Calculated properties

[r²SCAN+SOC] YRhSi (P4/nmm): DOS near EF (about ±0.4 eV) = 0.614 states/eV per atom
[DFT-r2SCAN] BaB2GeO6 (R-3), +0.75% uniaxial strain along [0001]: average lateral strain = -0.176 %